Relaxed structures from a DFT study of Cu on Zn's site next to Sn on Zn's site in ZnO (P63mc)

They can include metastable forms and reference structures, such as a clean host or a free molecule. Learned potentials proposed many of the starting structures, and made any amorphous part.

A periodic cell (CuO150SnZn148, charge +2, net moment 1 μB), relaxed in HSE06:
300
Lattice="16.2469 0 0 -8.1234 14.0702 0 0 0 15.663" pbc="T T T"
Zn -0.077 1.957 0.015
Zn 3.329 1.957 0.022
Zn -4.852 10.22 0.025
Zn 8.086 10.242 0.037
Zn -1.609 10.309 -0.001
Zn -3.146 13.166 0.024
O 6.499 13.11 1.923
O -6.454 13.172 1.945
O 0.005 1.863 1.976
O 3.252 1.879 1.981
O 6.495 1.877 1.973
O 9.75 1.879 1.97
O 13.011 1.864 1.971
O -1.625 4.686 1.972
O 1.622 4.683 1.979
O 4.875 4.692 1.973
O 8.124 4.698 1.973
O 11.373 4.697 1.972
O -3.257 7.512 1.974
O -0.006 7.503 1.974
O 3.246 7.502 1.975
O 6.5 7.515 1.976
O 9.738 7.54 1.982
O -4.89 10.336 1.984
O -1.636 10.323 1.98
O 1.618 10.32 1.973
O 4.867 10.318 1.978
O 8.095 10.383 2.008
O -3.253 13.137 1.982
O -0.005 13.136 1.972
O 3.245 13.135 1.967
Zn 4.888 0.949 2.632
Zn 8.128 0.943 2.602
Zn 11.368 0.942 2.6
Zn 14.617 0.934 2.615
Zn -0.007 3.767 2.617
Zn 3.256 3.776 2.62
Zn 6.504 3.758 2.603
Zn 9.748 3.756 2.6
Zn 12.992 3.753 2.599
Zn -1.63 6.567 2.602
Zn 1.619 6.569 2.603
Zn 4.871 6.569 2.604
Zn 8.123 6.568 2.607
Zn 11.364 6.572 2.602
Zn -3.245 9.373 2.62
Zn -0.004 9.378 2.603
Zn 3.233 9.374 2.604
Zn 6.465 9.365 2.63
Zn 9.733 9.397 2.642
Zn -1.608 12.191 2.62
Zn 1.618 12.193 2.602
Zn 4.836 12.184 2.606
Zn 1.633 1.017 2.674
Zn -4.816 12.171 2.675
Cu 7.88 12.118 2.776
O 1.63 0.926 4.618
O 4.873 0.936 4.604
O 8.126 0.938 4.584
O 11.382 0.933 4.581
O 14.639 0.909 4.589
O 0.001 3.736 4.593
O 3.249 3.745 4.595
O 13.003 3.741 4.581
O 6.499 3.752 4.585
O 9.751 3.751 4.581
O -1.627 6.562 4.583
O 1.623 6.561 4.585
O 4.874 6.565 4.585
O 8.125 6.568 4.588
O 11.374 6.564 4.583
O -3.255 9.384 4.596
O -0.003 9.38 4.584
O 3.252 9.381 4.585
O 6.505 9.382 4.603
O 9.751 9.382 4.61
O -4.866 12.196 4.619
O -1.625 12.196 4.596
O 1.632 12.194 4.583
O 4.897 12.194 4.583
O 8.166 12.165 4.654
Zn -0.004 1.874 5.245
Zn 3.261 1.883 5.249
Zn 6.51 1.88 5.219
Zn 9.754 1.876 5.208
Zn 13.003 1.869 5.211
Zn -1.627 4.689 5.213
Zn 1.623 4.691 5.219
Zn 4.879 4.691 5.217
Zn 8.128 4.688 5.212
Zn 11.377 4.685 5.207
Zn -3.249 7.499 5.216
Zn -0.002 7.502 5.21
Zn 3.247 7.502 5.211
Zn 6.497 7.493 5.222
Zn 9.752 7.49 5.222
Zn -1.621 10.315 5.221
Zn 1.623 10.316 5.211
Zn 4.869 10.314 5.223
Zn 0.01 13.134 5.215
Zn 3.254 13.13 5.212
Zn -4.869 10.309 5.253
Zn 8.127 10.274 5.281
Zn -6.472 13.132 5.279
Zn -3.23 13.137 5.25
Zn 6.496 13.123 5.268
O 0.005 1.869 7.223
O 3.248 1.873 7.227
O 6.501 1.876 7.201
O 9.753 1.875 7.192
O 13.006 1.87 7.194
O -1.624 4.687 7.195
O 1.625 4.688 7.2
O 4.876 4.688 7.199
O 8.126 4.69 7.195
O 11.376 4.687 7.191
O -3.25 7.503 7.198
O -0.001 7.503 7.193
O 3.25 7.502 7.194
O 6.5 7.502 7.203
O 9.75 7.502 7.204
O -4.874 10.322 7.231
O -1.625 10.318 7.202
O 1.625 10.318 7.193
O 4.876 10.317 7.203
O -3.25 13.131 7.228
O 0.003 13.133 7.197
O 3.257 13.13 7.194
O 6.51 13.124 7.234
O 8.126 10.314 7.25
O -6.493 13.131 7.254
Zn 4.886 0.943 7.836
Zn 8.13 0.94 7.82
Zn 11.374 0.938 7.816
Zn 14.618 0.941 7.839
Zn -0.001 3.759 7.825
Zn 3.252 3.762 7.827
Zn 6.503 3.754 7.822
Zn 9.751 3.751 7.817
Zn 12.997 3.75 7.817
Zn -1.623 6.565 7.818
Zn 1.624 6.569 7.818
Zn 4.872 6.565 7.822
Zn 8.125 6.561 7.826
Zn 11.376 6.559 7.823
Zn -3.24 9.372 7.831
Zn 0.004 9.377 7.818
Zn 3.245 9.376 7.819
Zn 6.487 9.368 7.839
Zn 9.757 9.364 7.848
Zn -1.611 12.19 7.828
Zn 1.628 12.192 7.816
Zn 4.866 12.187 7.835
Zn 1.628 0.944 7.863
Zn -4.862 12.19 7.867
Zn 8.129 12.187 7.87
O 4.881 0.942 9.824
O 8.126 0.939 9.806
O 11.372 0.939 9.803
O 14.618 0.941 9.825
O -0.001 3.758 9.812
O 3.251 3.759 9.815
O 6.501 3.754 9.808
O 9.749 3.753 9.804
O 12.997 3.753 9.804
O -1.624 6.567 9.804
O 1.624 6.569 9.803
O 4.873 6.568 9.807
O 8.124 6.566 9.813
O 11.373 6.565 9.81
O -3.246 9.377 9.818
O 0.001 9.379 9.804
O 3.247 9.379 9.804
O 6.493 9.376 9.823
O 9.751 9.373 9.833
O -1.618 12.192 9.815
O 1.625 12.192 9.802
O 4.87 12.191 9.82
O 1.627 0.939 9.862
O -4.872 12.194 9.867
O 8.127 12.195 9.87
Zn -0.015 1.895 10.425
Zn 3.269 1.895 10.427
Zn 6.513 1.884 10.432
Zn 9.749 1.88 10.425
Zn 12.984 1.885 10.429
Zn -1.632 4.696 10.425
Zn 1.624 4.701 10.426
Zn 4.881 4.696 10.428
Zn 8.127 4.689 10.429
Zn 11.371 4.689 10.428
Zn -3.248 7.496 10.429
Zn 0 7.505 10.424
Zn 3.247 7.504 10.425
Zn 6.497 7.494 10.433
Zn 9.749 7.489 10.44
Zn -4.867 10.295 10.436
Zn -1.616 10.314 10.428
Zn 1.623 10.317 10.424
Zn 4.863 10.311 10.431
Zn 8.118 10.293 10.431
Zn -6.494 13.135 10.449
Zn -3.223 13.14 10.429
Zn 0.009 13.136 10.425
Zn 3.239 13.137 10.424
Zn 6.477 13.139 10.429
O -0.01 1.89 12.429
O 3.262 1.889 12.432
O 6.504 1.882 12.422
O 9.747 1.881 12.414
O 12.989 1.883 12.419
O -1.632 4.694 12.415
O 1.624 4.695 12.416
O 4.88 4.695 12.417
O 8.125 4.693 12.418
O 11.37 4.693 12.417
O -3.253 7.501 12.418
O -0.002 7.505 12.413
O 3.248 7.504 12.414
O 6.499 7.502 12.423
O 9.746 7.505 12.431
O -4.876 10.305 12.441
O -1.625 10.318 12.418
O 1.622 10.319 12.412
O 4.869 10.314 12.42
O 8.119 10.306 12.436
O -3.235 13.14 12.434
O 0.003 13.138 12.415
O 3.24 13.139 12.412
O 6.483 13.14 12.436
O -6.496 13.137 12.512
Zn 1.626 0.992 12.936
Zn -4.831 12.173 12.941
Zn 8.085 12.174 12.929
Zn 8.13 0.942 13.036
Zn 11.363 0.942 13.035
Zn 4.893 0.951 13.037
Zn 14.603 0.957 13.025
Zn -0.006 3.783 13.029
Zn 3.254 3.782 13.03
Zn 6.504 3.76 13.038
Zn 9.747 3.754 13.038
Zn 12.99 3.761 13.037
Zn -1.623 6.57 13.033
Zn 1.622 6.575 13.035
Zn 4.869 6.57 13.035
Zn 8.12 6.561 13.042
Zn 11.373 6.562 13.042
Zn -3.231 9.364 13.034
Zn 0.004 9.377 13.035
Zn 3.238 9.375 13.035
Zn 6.478 9.365 13.038
Zn 9.743 9.364 13.049
Zn -1.6 12.187 13.031
Zn 1.621 12.191 13.031
Zn 4.841 12.184 13.02
O 1.623 0.935 15.036
O 4.863 0.935 15.035
O 8.12 0.936 15.026
O 11.373 0.936 15.025
O 14.631 0.942 15.024
O 0.003 3.77 15.022
O 3.244 3.77 15.023
O 6.494 3.756 15.028
O 9.747 3.756 15.026
O 12.998 3.757 15.028
O -1.624 6.572 15.022
O 1.621 6.572 15.023
O 4.868 6.575 15.025
O 8.119 6.576 15.032
O 11.368 6.578 15.033
O -3.243 9.383 15.027
O -0.002 9.379 15.023
O 3.239 9.378 15.023
O 6.487 9.388 15.034
O -4.886 12.204 15.041
O -1.619 12.185 15.024
O 1.619 12.188 15.02
O 4.854 12.18 15.012
O 8.137 12.208 15.032
O 9.732 9.408 15.052
Zn 9.746 1.882 15.648
Zn 12.975 1.891 15.65
Zn 3.225 13.134 15.646
Zn 6.391 13.164 15.631
Zn 6.518 1.891 15.655
Zn -1.636 4.71 15.652
Zn 1.624 4.716 15.661
Zn 4.883 4.71 15.653
Zn 8.124 4.693 15.651
Zn 11.368 4.695 15.651
Zn -3.243 7.493 15.655
Zn 0 7.508 15.653
Zn 3.242 7.506 15.653
Zn 6.488 7.494 15.654
Zn 9.742 7.492 15.661
Zn 1.619 10.315 15.652
Zn 4.846 10.307 15.658
Sn -6.499 13.141 15.654
Zn 0.015 13.134 15.652

A periodic cell (CuO150SnZn148, charge +2, net moment 1 μB), relaxed in HSE06:
300
Lattice="16.2469 0 0 -8.1234 14.0702 0 0 0 15.663" pbc="T T T"
Zn 12.975 1.895 -0.001
Zn -0.076 1.961 0.026
Zn 3.329 1.956 0.026
Zn 1.627 4.717 0.002
Zn 9.752 7.476 -0.001
Zn -4.839 10.211 0.026
Zn 8.112 10.205 0.041
Zn -1.6 10.308 0.002
Zn 4.86 10.311 0.01
Zn -3.14 13.162 0.026
Zn 6.394 13.18 0.04
O -6.459 13.156 1.921
O 0.006 1.88 1.984
O 3.243 1.87 1.984
O 6.488 1.87 1.977
O 9.744 1.876 1.976
O 12.997 1.884 1.981
O -1.622 4.69 1.979
O 1.628 4.69 1.983
O 4.871 4.684 1.977
O 8.121 4.687 1.976
O 11.372 4.69 1.975
O -3.248 7.507 1.979
O 0.003 7.506 1.979
O 3.256 7.509 1.98
O 6.501 7.495 1.979
O 9.754 7.501 1.981
O -4.868 10.323 1.984
O -1.624 10.322 1.983
O 1.631 10.322 1.98
O 4.894 10.33 1.993
O 8.157 10.283 2.019
O -3.258 13.131 1.984
O -0.008 13.133 1.977
O 3.242 13.139 1.979
O 6.484 13.181 2.018
Zn 4.881 0.942 2.634
Zn 8.123 0.941 2.608
Zn 11.366 0.947 2.611
Zn 0.001 3.779 2.626
Zn 3.252 3.767 2.625
Zn 6.5 3.751 2.608
Zn 9.747 3.752 2.605
Zn 12.993 3.764 2.611
Zn -1.62 6.57 2.609
Zn 1.629 6.575 2.609
Zn 4.871 6.559 2.611
Zn 8.128 6.556 2.612
Zn 11.38 6.557 2.611
Zn 6.479 9.342 2.637
Zn -3.226 9.368 2.626
Zn 0.009 9.38 2.609
Zn 3.251 9.382 2.611
Zn -1.611 12.19 2.625
Zn 1.616 12.196 2.611
Zn 4.83 12.197 2.637
Zn 1.62 1.001 2.668
Zn 14.611 0.989 2.655
Zn 9.786 9.346 2.655
Cu 7.88 12.054 2.671
Zn -4.823 12.16 2.668
O 1.614 0.921 4.612
O 4.861 0.931 4.606
O 8.117 0.937 4.589
O 11.372 0.939 4.592
O 14.623 0.942 4.621
O 0.001 3.745 4.601
O 3.243 3.738 4.601
O 6.494 3.748 4.589
O 9.747 3.752 4.588
O 12.998 3.753 4.592
O -1.625 6.566 4.59
O 1.625 6.564 4.59
O 4.872 6.56 4.592
O 8.123 6.565 4.592
O 11.373 6.567 4.592
O -3.255 9.385 4.601
O -0.002 9.382 4.59
O 3.251 9.382 4.591
O 6.498 9.375 4.607
O 9.752 9.38 4.621
O -4.895 12.194 4.612
O -1.64 12.197 4.601
O 1.618 12.196 4.592
O 4.869 12.196 4.607
O 8.091 12.175 4.556
Zn 3.246 1.873 5.249
Zn 6.498 1.876 5.223
Zn 9.742 1.877 5.217
Zn 12.983 1.885 5.232
Zn -1.628 4.694 5.223
Zn 1.624 4.695 5.226
Zn 4.873 4.686 5.222
Zn 8.121 4.685 5.217
Zn 11.369 4.688 5.219
Zn -3.249 7.5 5.223
Zn 0.001 7.505 5.217
Zn 3.249 7.504 5.218
Zn 6.496 7.489 5.229
Zn 9.748 7.488 5.232
Zn -1.621 10.316 5.226
Zn 1.624 10.318 5.218
Zn 4.867 10.315 5.232
Zn 8.119 10.294 5.249
Zn -6.527 13.116 5.236
Zn -3.254 13.132 5.249
Zn -0.005 13.134 5.222
Zn 3.235 13.138 5.228
Zn 6.476 13.14 5.248
Zn -0.006 1.885 5.257
Zn -4.87 10.309 5.257
O 0.002 1.872 7.234
O 3.238 1.867 7.228
O 6.493 1.873 7.205
O 9.745 1.875 7.2
O 12.994 1.875 7.212
O -1.626 4.689 7.205
O 1.623 4.69 7.207
O 4.871 4.686 7.204
O 8.121 4.688 7.2
O 11.371 4.689 7.202
O -3.252 7.504 7.205
O -0.001 7.504 7.199
O 3.25 7.505 7.201
O 6.498 7.502 7.209
O 9.746 7.502 7.213
O -4.877 10.322 7.234
O -1.626 10.318 7.207
O 1.625 10.319 7.201
O 4.874 10.319 7.212
O 8.121 10.324 7.224
O -6.516 13.123 7.219
O -3.263 13.127 7.228
O -0.005 13.132 7.204
O 3.247 13.133 7.209
O 6.502 13.128 7.224
Zn 4.877 0.94 7.835
Zn 8.123 0.939 7.826
Zn 11.365 0.94 7.832
Zn 14.611 0.941 7.839
Zn -0.002 3.761 7.833
Zn 3.247 3.756 7.83
Zn 6.499 3.752 7.826
Zn 9.746 3.751 7.825
Zn 12.994 3.756 7.829
Zn -1.623 6.567 7.824
Zn 1.624 6.57 7.824
Zn 4.87 6.564 7.827
Zn 8.121 6.559 7.832
Zn 11.374 6.562 7.83
Zn -3.243 9.374 7.833
Zn 0.003 9.378 7.824
Zn 3.245 9.378 7.828
Zn 6.49 9.372 7.836
Zn 9.745 9.37 7.839
Zn -1.622 12.191 7.83
Zn 1.62 12.193 7.827
Zn 4.863 12.191 7.836
Zn 1.619 0.93 7.858
Zn -4.884 12.194 7.858
Zn 8.113 12.189 7.871
O 4.877 0.94 9.824
O 8.123 0.938 9.813
O 11.37 0.938 9.817
O 14.615 0.938 9.828
O -0.001 3.757 9.82
O 3.248 3.756 9.818
O 6.498 3.752 9.813
O 9.747 3.752 9.811
O 12.996 3.753 9.815
O -1.623 6.568 9.81
O 1.625 6.569 9.81
O 4.872 6.567 9.813
O 8.121 6.564 9.818
O 11.373 6.565 9.815
O -3.246 9.377 9.82
O 0.003 9.38 9.81
O 3.249 9.381 9.814
O 6.495 9.378 9.824
O 9.744 9.375 9.828
O -1.622 12.192 9.818
O 1.624 12.193 9.813
O 4.87 12.193 9.823
O 1.622 0.93 9.862
O -4.883 12.196 9.862
O 8.122 12.194 9.87
Zn -0.019 1.892 10.427
Zn 3.264 1.891 10.425
Zn 6.508 1.882 10.435
Zn 9.745 1.879 10.434
Zn 12.984 1.884 10.437
Zn -1.631 4.697 10.431
Zn 1.625 4.701 10.431
Zn 4.879 4.695 10.431
Zn 8.124 4.687 10.434
Zn 11.369 4.688 10.434
Zn -3.247 7.496 10.432
Zn 0.001 7.505 10.43
Zn 3.248 7.505 10.432
Zn 6.496 7.496 10.436
Zn 9.747 7.489 10.438
Zn -4.87 10.295 10.427
Zn -1.616 10.314 10.431
Zn 1.625 10.317 10.432
Zn 4.867 10.314 10.439
Zn 8.117 10.294 10.438
Zn -3.23 13.138 10.425
Zn 0.006 13.135 10.431
Zn 3.24 13.134 10.436
Zn 6.474 13.139 10.438
Zn -6.503 13.13 10.462
O -0.014 1.888 12.433
O 3.261 1.886 12.431
O 6.502 1.878 12.426
O 9.747 1.878 12.422
O 12.993 1.88 12.429
O -1.63 4.694 12.42
O 1.626 4.695 12.421
O 4.88 4.693 12.42
O 8.124 4.689 12.422
O 11.37 4.689 12.422
O -3.249 7.498 12.421
O 0.001 7.505 12.419
O 3.251 7.507 12.421
O 6.501 7.502 12.427
O 9.749 7.499 12.429
O -4.871 10.301 12.433
O -1.62 10.317 12.421
O 1.628 10.319 12.421
O 4.877 10.32 12.432
O 8.123 10.304 12.445
O -3.235 13.138 12.431
O 0.005 13.136 12.42
O 3.248 13.136 12.426
O 6.486 13.139 12.445
O -6.502 13.131 12.533
Zn 1.624 0.994 12.936
Zn -4.827 12.166 12.936
Zn 4.891 0.948 13.038
Zn 8.129 0.94 13.042
Zn 11.365 0.942 13.043
Zn 14.604 0.953 13.043
Zn -0.005 3.782 13.033
Zn 3.255 3.779 13.033
Zn 6.503 3.757 13.042
Zn 9.748 3.752 13.043
Zn 12.993 3.76 13.042
Zn -1.619 6.57 13.039
Zn 1.626 6.576 13.041
Zn 4.871 6.568 13.039
Zn 8.122 6.558 13.043
Zn 11.377 6.559 13.042
Zn -3.226 9.362 13.033
Zn 0.009 9.377 13.041
Zn 3.245 9.378 13.044
Zn 6.481 9.363 13.047
Zn 9.752 9.358 13.043
Zn -1.599 12.186 13.033
Zn 1.624 12.192 13.039
Zn 4.849 12.188 13.047
Zn 8.076 12.168 12.953
O 1.623 0.939 15.033
O 4.861 0.931 15.036
O 8.12 0.934 15.032
O 11.376 0.937 15.034
O 14.634 0.939 15.043
O 0.007 3.771 15.026
O 3.245 3.767 15.025
O 6.493 3.752 15.032
O 9.748 3.753 15.031
O 13.004 3.756 15.032
O -1.615 6.572 15.027
O 1.629 6.575 15.029
O 4.871 6.571 15.028
O 8.124 6.57 15.034
O 11.379 6.571 15.032
O -3.23 9.378 15.026
O 0.009 9.38 15.029
O 3.254 9.384 15.033
O 6.496 9.383 15.045
O 9.754 9.391 15.044
O -4.875 12.193 15.034
O -1.614 12.183 15.026
O 1.627 12.19 15.028
O 4.874 12.191 15.044
O 8.129 12.198 15.07
Sn -6.487 13.14 15.63
Zn 6.517 1.887 15.659
Zn 9.746 1.879 15.655
Zn -1.632 4.71 15.658
Zn 4.883 4.707 15.658
Zn 8.125 4.688 15.655
Zn 11.371 4.69 15.654
Zn -3.236 7.489 15.658
Zn 0.007 7.509 15.658
Zn 3.249 7.509 15.659
Zn 6.492 7.485 15.659
Zn 1.629 10.316 15.659
Zn 0.019 13.132 15.658
Zn 3.228 13.137 15.659

A periodic cell (CuO150SnZn148, charge +1), relaxed in HSE06:
300
Lattice="16.2469 0 0 -8.1234 14.0702 0 0 0 15.663" pbc="T T T"
Zn 3.318 1.943 0.015
Zn -0.076 1.955 0.024
Zn 1.626 4.714 0.005
Zn -4.844 10.214 0.024
Zn 8.092 10.216 0.002
Zn -1.604 10.309 0.005
Zn -3.158 13.16 0.015
Zn 6.394 13.157 0.002
O -6.487 13.14 1.861
O 0.001 1.874 1.985
O 3.249 1.87 1.979
O 6.49 1.872 1.977
O 9.743 1.876 1.975
O 12.995 1.879 1.981
O -1.624 4.689 1.982
O 1.624 4.685 1.987
O 4.87 4.683 1.98
O 8.12 4.687 1.975
O 11.37 4.69 1.979
O -3.251 7.507 1.982
O -0.002 7.504 1.983
O 3.248 7.502 1.981
O 6.497 7.497 1.979
O 9.749 7.501 1.981
O -4.877 10.321 1.985
O -1.63 10.322 1.987
O 1.622 10.32 1.981
O 4.875 10.32 1.981
O 8.127 10.304 1.986
O -3.256 13.136 1.979
O -0.009 13.133 1.98
O 3.241 13.136 1.979
O 6.488 13.144 1.986
Zn 4.882 0.944 2.633
Zn 8.123 0.941 2.607
Zn 11.365 0.941 2.607
Zn 14.605 0.947 2.626
Zn 1.624 0.99 2.635
Zn -0.005 3.767 2.625
Zn 3.251 3.763 2.624
Zn 6.5 3.752 2.607
Zn 9.745 3.751 2.605
Zn 12.992 3.756 2.61
Zn -1.624 6.567 2.612
Zn 1.624 6.57 2.61
Zn 4.87 6.563 2.609
Zn 8.121 6.559 2.607
Zn 11.373 6.561 2.61
Zn -3.239 9.37 2.625
Zn 0.002 9.379 2.61
Zn 3.246 9.379 2.605
Zn 6.485 9.365 2.612
Zn 9.746 9.363 2.626
Zn -4.83 12.169 2.635
Zn -1.615 12.191 2.624
Zn 1.619 12.194 2.609
Zn 4.853 12.192 2.612
Zn 8.065 12.162 2.606
O 1.624 0.926 4.585
O 4.865 0.933 4.606
O 8.118 0.938 4.59
O 11.371 0.939 4.588
O 14.627 0.941 4.601
O 0.001 3.745 4.6
O 3.246 3.741 4.6
O 6.495 3.749 4.59
O 9.746 3.752 4.588
O 12.997 3.753 4.591
O -1.626 6.566 4.593
O 1.624 6.564 4.592
O 4.872 6.562 4.59
O 8.123 6.565 4.588
O 11.373 6.567 4.591
O -3.255 9.386 4.6
O -0.003 9.382 4.592
O 3.248 9.38 4.587
O 6.5 9.382 4.591
O 9.752 9.384 4.601
O -4.886 12.201 4.585
O -1.637 12.198 4.6
O 1.62 12.196 4.59
O 4.875 12.196 4.591
O 8.134 12.201 4.566
Zn 0 1.875 5.24
Zn 3.245 1.873 5.247
Zn 6.499 1.877 5.224
Zn 9.746 1.877 5.217
Zn 12.991 1.879 5.219
Zn -1.628 4.691 5.222
Zn 1.624 4.693 5.225
Zn 4.874 4.689 5.221
Zn 8.122 4.689 5.217
Zn 11.37 4.689 5.217
Zn -3.251 7.502 5.222
Zn 0 7.505 5.218
Zn 3.249 7.505 5.216
Zn 6.498 7.501 5.217
Zn 9.747 7.499 5.219
Zn -4.876 10.32 5.24
Zn -1.623 10.318 5.225
Zn 1.625 10.319 5.216
Zn 4.871 10.317 5.216
Zn 8.121 10.319 5.219
Zn -6.504 13.13 5.247
Zn -3.255 13.131 5.247
Zn -0.002 13.134 5.221
Zn 3.246 13.134 5.217
Zn 6.497 13.132 5.219
O 0.012 1.871 7.219
O 3.236 1.867 7.226
O 6.494 1.874 7.206
O 9.746 1.876 7.2
O 12.996 1.877 7.199
O -1.625 4.689 7.203
O 1.625 4.691 7.205
O 4.872 4.687 7.203
O 8.121 4.69 7.2
O 11.371 4.69 7.2
O -3.251 7.506 7.203
O 0 7.505 7.2
O 3.25 7.505 7.198
O 6.5 7.503 7.198
O 9.748 7.503 7.199
O -4.874 10.333 7.219
O -1.625 10.319 7.205
O 1.625 10.32 7.198
O 4.874 10.319 7.195
O 8.124 10.325 7.197
O -6.497 13.134 7.216
O -3.265 13.127 7.226
O -0.005 13.133 7.203
O 3.248 13.135 7.198
O 6.504 13.131 7.197
Zn 4.874 0.939 7.836
Zn 8.124 0.939 7.828
Zn 11.371 0.939 7.828
Zn 14.617 0.939 7.821
Zn 0 3.755 7.828
Zn 3.248 3.754 7.83
Zn 6.499 3.753 7.828
Zn 9.747 3.752 7.825
Zn 12.995 3.753 7.827
Zn -1.624 6.567 7.825
Zn 1.626 6.571 7.824
Zn 4.874 6.567 7.824
Zn 8.123 6.566 7.828
Zn 11.371 6.565 7.827
Zn -3.248 9.38 7.828
Zn 0.004 9.381 7.824
Zn 3.25 9.382 7.823
Zn 6.497 9.38 7.82
Zn 9.746 9.377 7.821
Zn -1.624 12.193 7.83
Zn 1.625 12.195 7.824
Zn 4.872 12.194 7.82
Zn 8.123 12.195 7.843
Zn 1.62 0.925 7.882
Zn -4.889 12.198 7.882
O 4.876 0.94 9.823
O 8.123 0.939 9.813
O 11.373 0.94 9.812
O 14.617 0.952 9.802
O 0.001 3.76 9.814
O 3.248 3.753 9.815
O 6.499 3.753 9.813
O 9.747 3.752 9.81
O 12.997 3.756 9.811
O -1.621 6.569 9.809
O 1.627 6.571 9.809
O 4.874 6.566 9.807
O 8.124 6.567 9.812
O 11.375 6.565 9.811
O -3.242 9.378 9.814
O 0.004 9.381 9.809
O 3.251 9.382 9.806
O 6.496 9.378 9.801
O 9.757 9.37 9.802
O -1.625 12.194 9.815
O 1.624 12.195 9.807
O 4.87 12.195 9.801
O 8.127 12.197 9.817
O 1.617 0.916 9.875
O -4.897 12.2 9.875
Zn -0.018 1.889 10.428
Zn 3.254 1.882 10.431
Zn 6.505 1.881 10.437
Zn 9.749 1.878 10.435
Zn 12.993 1.881 10.439
Zn -1.629 4.695 10.431
Zn 1.626 4.7 10.43
Zn 4.877 4.695 10.431
Zn 8.125 4.692 10.435
Zn 11.371 4.69 10.432
Zn -3.248 7.499 10.431
Zn 0.003 7.507 10.43
Zn 3.253 7.509 10.43
Zn 6.498 7.505 10.433
Zn 9.749 7.499 10.44
Zn -4.873 10.297 10.428
Zn -1.617 10.316 10.43
Zn 1.63 10.32 10.43
Zn 4.877 10.321 10.429
Zn 8.127 10.302 10.427
Zn -3.243 13.135 10.431
Zn 0.004 13.134 10.431
Zn 3.25 13.133 10.433
Zn 6.486 13.145 10.427
Zn -6.539 13.11 10.568
O -0.006 1.921 12.429
O 3.266 1.903 12.431
O 6.501 1.878 12.426
O 9.746 1.878 12.422
O 12.982 1.907 12.426
O -1.629 4.702 12.42
O 1.629 4.705 12.42
O 4.879 4.692 12.418
O 8.124 4.689 12.422
O 11.369 4.689 12.419
O -3.242 7.496 12.42
O 0.003 7.507 12.418
O 3.249 7.504 12.417
O 6.49 7.484 12.419
O 9.767 7.476 12.426
O 8.168 10.143 12.401
O -4.839 10.292 12.429
O -1.61 10.316 12.42
O 1.624 10.319 12.417
O 4.859 10.31 12.416
O -3.218 13.134 12.431
O 0.003 13.137 12.418
O 3.227 13.136 12.419
O 6.369 13.26 12.401
O -6.457 13.157 12.582
Cu 7.663 11.929 12.71
Zn 1.618 0.981 12.919
Zn -4.841 12.168 12.919
Zn 4.881 0.943 13.03
Zn 8.128 0.939 13.039
Zn 11.374 0.939 13.036
Zn 0.001 3.795 13.038
Zn 3.254 3.78 13.035
Zn 6.502 3.757 13.039
Zn 9.747 3.752 13.04
Zn 12.992 3.771 13.045
Zn -1.616 6.572 13.041
Zn 1.627 6.579 13.043
Zn 4.868 6.565 13.039
Zn 8.124 6.568 13.036
Zn 11.386 6.554 13.045
Zn -3.213 9.361 13.038
Zn 0.012 9.377 13.043
Zn 3.242 9.377 13.041
Zn 6.481 9.362 13.037
Zn -1.599 12.185 13.035
Zn 1.62 12.191 13.039
Zn 4.849 12.189 13.037
Zn 14.615 0.996 13.057
Zn 9.794 9.346 13.057
O 1.618 0.95 15.043
O 4.862 0.932 15.032
O 8.117 0.934 15.031
O 11.369 0.938 15.03
O 0.004 3.775 15.032
O 3.241 3.765 15.03
O 6.491 3.75 15.031
O 9.747 3.752 15.03
O 13.001 3.76 15.036
O -1.617 6.571 15.031
O 1.624 6.572 15.031
O 4.863 6.561 15.029
O 8.121 6.564 15.03
O 11.38 6.567 15.036
O -3.228 9.374 15.032
O 0.004 9.378 15.031
O 3.241 9.376 15.03
O 6.473 9.357 15.034
O -4.868 12.184 15.043
O -1.619 12.182 15.03
O 1.614 12.188 15.029
O 4.84 12.185 15.034
O 14.624 0.951 15.052
O 9.759 9.377 15.052
O 8.069 12.164 15.172
Sn -6.535 13.112 15.511
Zn 6.511 1.884 15.655
Zn 9.744 1.878 15.652
Zn 12.971 1.891 15.661
Zn -1.634 4.708 15.661
Zn 4.879 4.7 15.659
Zn 8.122 4.687 15.652
Zn 11.368 4.688 15.657
Zn -3.239 7.488 15.661
Zn 0.005 7.508 15.661
Zn 3.247 7.507 15.658
Zn 6.487 7.48 15.657
Zn 9.747 7.476 15.661
Zn 1.625 10.316 15.658
Zn 4.857 10.309 15.658
Zn 0.01 13.133 15.659
Zn 3.221 13.136 15.657
